Simulation summary

compound & symmetry & case & method & remark & result \\
\hline
α-cristobalite SiO2(101) with 4.9 Si-CH3 per nm² & - & etch step (*O)3Si(CH3) + HF(g) → (*O)2SiF(CH3) + *OH (HF breaking the Si-O back bond), cell area 1.63 nm² & HSE06-D3(BJ)//r2SCAN+rVV10 with a ωB97M-V cluster correction & r2SCAN+rVV10 missed its lab check on barriers; a higher saddle may lie on the way; the saddle covers only a later part of the step & activation energy from the adsorbed state 1.29 eV; relative TS energy (separated reactants = 0) 0.90 eV \\
MgO & Fm-3m & Ga on Mg's site next to Sc on Mg's site, charge +1, spin 1/2, about C2v symmetry, nucleus: O with 5 Mg at 2.07 to 2.13 Å and 1 Ga at 2.17 Å, 2.17 Å from the atom with the most spin, mean of 2 alike & HSE & this charge is never the stable one & N_p↑ − N_p↓ in the atom's PAW sphere 0.056 electrons \\
reaction Ru(acac)2(CO)2* + H* → Ru(acac)(CO)2* + Hacac* on Ru(10-11) & - & Hacac: acetylacetone (enol), acac: acetylacetonate & harmonic transition-state theory on RPBE//rev-vdW-DF2 & the path may rise further; the barrier may be far too high, as the path may not begin at the reactant's lowest pose; only an estimate, as no saddle converged & common logarithm of the rate constant of the forward reaction in s⁻¹ per site, at 200 °C and unit coverages -2.6; common logarithm of the rate constant of the forward reaction in s⁻¹ per site, at 300 °C and unit coverages 0.3; common logarithm of the rate constant of the forward reaction in s⁻¹ per site, at 400 °C and unit coverages 2.3; log10 of the reverse rate coefficient in s⁻¹ per surface site at 300 °C, for unit coverages of the reacting species -7.0 \\
reaction Hf(CH3)(NH3)Cp2* → Hf(CH3)(NH2)Cp2* + H* on Hf/N-terminated HfN(100) & - & - & r2SCAN+rVV10//rev-vdW-DF2 & the same calculation in rev-vdW-DF2 missed its lab check & E_a from the adsorbed reactant 0.72 eV \\
pristine (001) facet of monoclinic-phase ZrO2 & - & etch step *ZrF3 + HF(g) → *ZrF3-F + H (on 1 F) (HF splitting its H-F bond; once the site has reacted with 3 HF), cell area 1.07 nm² & RPBE//r2SCAN+rVV10 & not checked against measurements; the surface is metastable, as it has a lower form & E_ads = E(surface + reactant) − E(surface) − E(reactant) -0.38 eV; energy change for the same dissociation from isolated reactants to the lowest-energy product found, in any bonding arrangement 0.55 eV \\
N on Si's site with added H near the interface of pseudomorphic Si0.75Ge0.25 on Si(001) & - & in the Si0.75Ge0.25, 7.9 Å away from interface 1 & HSE & one site in one model; one charge is only metastable; the passivant doesn't stay bonded at the defect; this method missed its lab check & (+1/0) charge transition level above the VBM of Si0.75Ge0.25 -0.33 eV; (0/-1) charge transition level above the VBM of Si0.75Ge0.25 1.22 eV \\
V & #229 & under [111] uniaxial tensile stress & RPBE & not checked against measurements; in r2SCAN an instability sets in before the peak & engineering strain corresponding to the ideal tensile strength 37.5 % \\
MgZnO2 (Pmc21) with H on 3.12% of the O sites (1.3×10²¹ cm⁻³) & - & ordered alloy, periodic array of neutral dopants, site beside 2 Mg and 2 Zn, at the undoped r2SCAN lattice, site symmetry m, no spin-orbit coupling & HSE06 on r2SCAN geometries & not checked against measurements; another form is close in energy, and other methods may prefer it & doping-induced valence band edge shift (aligned at the host cores) -0.060 eV; band-unfolding weight of the VBM state 88 %; H contribution to the valence band maximum 0.0 %; conduction-band shift ΔE_c relative to the undoped crystal, aligned at the host cores 0.043 eV; fraction of spectral weight preserved at the conduction band edge 95 %; H share of the CB edge 2.7 % \\
bare bixbyite In2O3(111) & - & band of the In-O stretch of O bonded to Hf and three In (mixed with the In-O stretch of O bonded to Hf and two In; symmetric Hf-Cl stretch of Cl bonded to Hf; one mode per cell) at the reacting site after the step HfCl4 → HfCl3* + Cl*, 1.8 nm² cell & GGA-PBEsol & the product may have lower forms & avg. bond length (stretching bonds) 2.245 angstrom \\
reaction NbCl5* + Si* → NbCl4* + SiCl* on Si-terminated NbSi2(10-12) precovered with 13.7 Si per nm² & - & supercell area of 1.53 nm² & rev-vdW-DF2 & the layer has a lower arrangement that the search missed & d(Nb–Cl) at the transition state for the bond being cleaved 2.64 angstrom; d(Cl–Si) at the transition state for the incipient bond 2.51 angstrom; magnitude of the imaginary vibrational wavenumber at the saddle point, slab kept rigid 23 1/cm; net atomic Bader charges summed over the adsorbate in the transition state -0.14 e; ZPE correction to the forward barrier -0.02 eV \\
an adlayer of atomic O on Al-terminated NiAl(100) & - & 1.0 nm² cell & r2SCAN+rVV10//rev-vdW-DF2 & not checked against measurements; lies above a mixture of thinner and denser layers in rev-vdW-DF2 & mean formation energy per adsorbate at 4.0 per nm², against O2(g) -4.24 eV \\
polar orthorhombic (Pca21) HfO2 with Ca on 3.12% of the cation sites, compensating vacancies on 1.56% of the O sites and uncompensated vacancies on 3.12% of the O sites & - & stress-free, one quasi-random Hf31CaO61 cell, uniform polarization reversal with oxygen crossing the cation planes, through Pbcm & r2SCAN+rVV10 & - & transition-state cell volume normalized per cation site 32.13 Å³; calculated band-gap energy (at the transition state) 1.4 eV \\
diamond cubic Si & - & substitutional Sn atom adjacent to a substitutional S atom, q = +1, S = 1/2, approximately C_3v symmetry & PBEsol on HSE06 geometries & probably depends on the cell's size & summed spin population Σρ(S) 0.05 electrons; summed spin population Σρ(Si) 0.89 electrons; summed spin population Σρ(Sn) 0.06 electrons \\
amorphous oxide of Ga and Zn in the atomic ratio 2:1 & - & O atom (neighbours Ga at 1.89 Å (which has 5 O), Ga at 1.90 Å (4 O), Zn at 2.02 Å (4 O), Zn at 2.09 Å (4 O); 3.89 Å from the defect) at an O vacancy (charge +2; the missing O was bonded to 2 Ga and 2 Zn; nearest metals Ga at 2.1 Å, Ga at 2.3 Å, Zn at 2.4 Å, Zn at 2.7 Å and Ga at 3.6 Å), 1 eV broadening, energies calibrated against the measured ZnO peak & LAK with a full core hole on r2SCAN geometries & not checked against measurements; a learned potential made the glass & maximum cross-section σ_max of the 1st of 3 O K-edge absorption peaks 0.89 Mb; σ_abs at O K-edge peak 2 of 3 1.07 Mb; absolute height of the 3rd of 3 oxygen K-edge absorption peaks 1.01 Mb \\
fluorinated HfO2(-111) (monoclinic, rearranged, with F) + 0.8 adsorbed HF per nm² & - & 1.31 nm² supercell & r2SCAN+rVV10 & a rebuilt layer, which a real surface needn't reach; from a provisional projection & bond-averaged H-F ICOHP for added H atoms with F coordination number 1 -8.07 eV; average covalent bond order ICOBI between H and F for newly added H bonded to 1 F 0.55 \\
unsupported 8-cation-layer Hf0.5Zr0.5O2 (110) slab cleaved from the monoclinic P21/c phase & - & alternating Hf and Zr planes, 1 NH3 adsorbed per 38 Å² cell on each surface & r2SCAN+rVV10 & not checked against measurements; sensitive to the arrangement of H & effective coordination number (ECN) in cation layer 1, counting from the face with higher E_vac 5.7; effective coordination number (ECN) in cation layer 2, counting from the face with higher E_vac 6.6; effective coordination number (ECN) in cation layer 3, counting from the face with higher E_vac 6.7; effective coordination number (ECN) in cation layer 4, counting from the face with higher E_vac 6.7; effective coordination number (ECN) in cation layer 5, counting from the face with higher E_vac 6.7; effective coordination number (ECN) in cation layer 6, counting from the face with higher E_vac 6.7 \\
amorphous multicomponent oxide with In, Ga and Zn cations in a mole ratio of 4:1:1 & - & O atom (neighbours In at 2.06 Å (which has 5 O), Zn at 2.13 Å (5 O), In at 2.15 Å (6 O), In at 2.29 Å (7 O)), melt-quench model no. 7, without defects, 1 eV smearing, energy calibration from the experimental ZnO peak position & r2SCAN with a full core hole & such values missed their lab check; a learned potential made the glass & O K-edge onset energy (σ = 0.25 Mb) 531.45 eV; O K-edge absorption centroid position in the 528–548 eV window 538.53 eV; O K-edge XAS peak position (1st of 2 peaks) 533.7 eV; absorption peak position E_peak at the O K edge (peak 2 of 2) 538.5 eV \\
reactant complex of the gas-phase silylation Ni(tmeda)Cl2 + SiHCl3 → Ni(SiCl3)(tmeda)Cl + HCl & - & triplet; tmeda: tetramethylethylenediamine & ωB97X-D3(BJ) & - & hydrogen–chlorine distance for the bond that the reaction forms 2.94 angstrom; Mayer bond order (MBO) of the H–Cl bond created during the reaction 0.00 \\
Sc–N bond cleavage in Sc(OH)F(H2O)-NHSc(OH)2(H2O) (a cluster model of ScN) by H3PO4 in aqueous solution & - & 3 additional explicit waters, etchant concentration 1 mol/L, via initial coordination of the entering group to the metal & r2SCAN-D4/SMD//B3LYP-D4 & this method missed its lab check; the change with temperature is unreliable; the metal has fewer neighbors than in many solids, so may react far more easily than its film; the metal may hold too few waters; ωB97M-V's barriers on metals are below measured ones; forms with a further bridge, which can be much lower, were left out & decadic logarithm of the Eyring–Polanyi rate per bond in s⁻¹ at 80 °C with etchant at 1 mol dm⁻³ 5.8; decadic logarithm of the Eyring–Polanyi rate per bond in s⁻¹ at 160 °C with etchant at 1 mol dm⁻³ 7.1 \\
gas-phase dissociation guan⁺ (rearranged) → (CH3)2CHNCNCH(CH3)2 + NMe2⁺ (rearranged) & - & parent molecule: the neutral radical of the N,N'-diisopropyl-2-dimethylamidoguanidinato ligand & ωB97M-V//ωB97X-D3(BJ) & not checked against measurements & E_diss at 0 K 1.10 eV \\
Al(CH3)Cl_ads → Al(CH3)_ads + Cl_ads on aluminum-terminated Ni2Al3(10-11) & - & - & harmonic transition-state theory on optB88-vdW//rev-vdW-DF2 & the same calculation in rev-vdW-DF2 missed its lab check on barriers & log10 of the forward rate constant in s⁻¹ at 200 °C 12.1; log10 of the forward rate constant in s⁻¹ at 300 °C 12.1; log10 of the forward rate constant in s⁻¹ at 400 °C 12.2; log10 of the reverse rate coefficient in s⁻¹ per surface site at 300 °C, for unit coverages of the reacting species 8.0 \\
gaseous AsMe2(NHMe) & - & name: dimethyl(methylamino)arsine & binary-encounter-Bethe (BEB) theory on G0W0 levels//ωB97X-D3(BJ) & not checked against measurements & total EI cross section (70 eV) 16.6 Å²; total EI cross section (100 eV) 15.9 Å²; total EI cross section (200 eV) 12.3 Å²; total EI cross section (500 eV) 7.04 Å²; total EI cross section (1000 eV) 4.23 Å² \\
perfect crystal of C11b MoSi2 & - & pulled normal to (101) at 0 K with the lateral lattice held and no shear, in its smallest cell, which allows no slip & r²SCAN & not checked against measurements & theoretical strength σ_th (maximum normal stress in tension) 43.7 GPa \\
HNMe2 adsorbed on amorphous Si3N4 with 4.3 F and 4.3 NH per nm² & - & coverage 0.86 per nm², intact & r2SCAN+rVV10 & one small patch, and a learned potential made the glass; the surface is metastable, as it has a lower form & d_min(N_ads-Si_surf) 2.05 angstrom; r_min(H···N), hydrogen bond N–H···N with adsorbate as H donor 2.04 angstrom; largest adsorption-induced change in C-N bond length 0.025 angstrom; largest adsorption-induced change in C-H bond length -0.014 angstrom; largest adsorption-induced change in N-H bond length 0.013 angstrom \\
beta-Ga2O3 & C2/m & Ca on Ga's site next to interstitial Ga, in its lowest form at each charge & HSE & not checked against measurements & minimum principal component of the elastic dipole tensor for q = 0 (positive = expansive) 30.6 eV; P_2 (q = 0), elastic dipole tensor eigenvalue with P_1 ≤ P_2 ≤ P_3 (positive for expansion) 36.6 eV; elastic dipole tensor, max. principal value (q = 0, > 0 for expansion) 41.4 eV \\
amorphous oxide of Ga and Zn in the atomic ratio 1:5 & - & Zn atom (bonded to 4 O; 3.06 Å from the defect) at interstitial H (charge -1; as a hydroxyl; nearest metals Zn at 2.5 Å, Zn at 2.6 Å, Zn at 2.7 Å, Zn at 2.8 Å and Zn at 2.9 Å) & r²SCAN & such values missed their lab check; a learned potential made the glass; metals trap two of the electrons, and in HSE06 such forms are almost never as stable as charge +1; includes a lasting rearrangement of the glass & ⁶⁷Zn quadrupolar coupling constant C_Q 33.0 MHz; EFG tensor asymmetry 0.21 \\
SiC & P63mc & Cl on C's site at the C core of the basal 90° Shockley partial, 4H polytype, Burgers vector 1/3⟨1-100⟩, line along ⟨11-20⟩, glide plane (0001), core structure: glide set, with the single-period reconstruction, one defect per 12.3 Å of line & HSE06 on r2SCAN geometries & the same calculation in r2SCAN missed its lab check in Si; the clean core has a lower form, which was corrected for & dislocation binding energy for a Fermi level 0.51 eV above the valence band maximum, positive if attractive 1.56 eV; dislocation binding energy for a Fermi level 2.61 eV above the valence band maximum, positive if attractive 4.04 eV \\
thermal ALD of ZrAl3 on Al-terminated D023-ZrAl3(110) from Zr(N(CH3)2)3Cp, then Al(CH3CH(CH2)CH3)3 & - & doses: 10 Pa for 2 s then 100 Pa for 10 s, with 5 s purges & a mean-field microkinetic model on RPBE//rev-vdW-DF2 (worse than guessing on published processes) & this model missed its lab check; the model has no sink for the precursor's carbon, so any that stays limits growth; the cycles deposit an excess of the co-reactant's metal; the co-reactant alone keeps depositing its own metal & net Al gain per ALD cycle at a substrate temperature of 200 °C 2.8 atoms/nm²; net Zr gain per ALD cycle at a substrate temperature of 200 °C 0.00 atoms/nm²; net Al gain per ALD cycle at a substrate temperature of 300 °C 140 atoms/nm²; net Zr gain per ALD cycle at a substrate temperature of 300 °C 0.00 atoms/nm²; net Al gain per ALD cycle at a substrate temperature of 400 °C 2200 atoms/nm²; net Zr gain per ALD cycle at a substrate temperature of 400 °C 0.00 atoms/nm² \\
clean GaN(10-10) & - & C atom (bonded to 3 H and C; one of 2 alike) of intact adsorbed AlMe2(OiPr), coverage = 1.01/nm2 & HSE06 ΔSCF on r2SCAN+rVV10 geometries & not checked against measurements; at best metastable, as a reacted form is lower & C 1s binding energy minus that of C bonded to 3 H and one C in gaseous AlMe2(OiPr) -0.80 eV \\
surface reaction SiH3Cl* → SiH2Cl* + H* over IrSi(011), Si-terminated, axes b < a < c, with a preadsorbed F density of 5.1 per nm² & - & supercell area of 1.57 nm² & optB88-vdW//rev-vdW-DF2 & not checked against measurements; it may split as it lands & reaction energy E_rxn, non-interacting separate adsorbates -1.09 eV \\
amorphous multicomponent oxide with In, Ga and Zn cations in a mole ratio of 1:1:2 & - & O atom (bonded to 2 In and 2 Zn; 2.46 Å from the defect) at an O vacancy with one H 2.1 Å away (charge -1; as H on metal; the missing O was bonded to 1 Ga and 3 Zn; the metals nearest to the vacant site are Ga at 1.5 Å, Zn at 1.7 Å, Zn at 1.8 Å, Zn at 2.0 Å and Zn at 3.3 Å) & LAK on r2SCAN geometries & such values missed their lab check; a learned potential made the glass; it may ionize in a larger cell; metals trap two of the electrons, and in HSE06 such forms are almost never as stable as charge +1 & nuclear quadrupole coupling constant C_Q of ¹⁷O 1.81 MHz \\
sandwich of m-phase HfO2(010) between molybdenum (110) slabs (oxygen content raised by 5.6 atoms per nm²) & - & Hf atom (bonded to 7 O at 1.97 to 2.34 Å; bonded to the added O; 2.8 Å into the monoclinic HfO2(010) from the electrode's outer plane) at interstitial O (3.8 Å into the monoclinic HfO2(010) from the electrode's outer plane) in a stack & PBEsol ΔSCF on r2SCAN geometries & atoms' shifts narrowly missed their lab check; one small model of the interface; includes a wider rearrangement of the stack; atoms move off their sites; without the defect, a final state screened by an electron from the metal, up to 1 eV under the poorly screened one; a final state screened by an electron from the metal, up to 1 eV under the poorly screened one; the frozen core made Hf's shifts 21% too large in test molecules & ΔBE (Hf 4f, same atom, with defect minus without) 0.05 eV; initial-state contribution to the Hf 4f core-level shift relative to the same atom without the defect -0.13 eV; final-state relaxation contribution to the Hf 4f BE shift vs. the same atom with no defect 0.18 eV \\